Calculated properties

fcc Ir(111) / Rh2Si-terminated MnP-type RhSi(101) junction, listed from the bottom up, matched at 12:3 surface cells, strained by up to 1.8%, close-packed rows parallel by r²SCAN (remark: an idealized interface) => interlayer spacing between the lower Ir and the upper RhSi 2.19 angstrom